Computed values

[PBEsol] UCuSn (P63/mmc): net magnetic moment μ = 0.8 μB per atom
[r2SCAN] BeCuGaSe3 (Cc), +0.5% (001) biaxial strain (remark: doubtful): hole eff. mass (directional harmonic avg.) = 0.443 m₀